Simulation summary

When Sr2CoNbO6 (Fm-3m) is calculated with r2SCAN+U, without spin-orbit coupling, at 300 K, the DOS effective mass of electrons m<sub>de</sub> is 4.88 m0 and the valence-band DOS effective mass is 16.52 m0.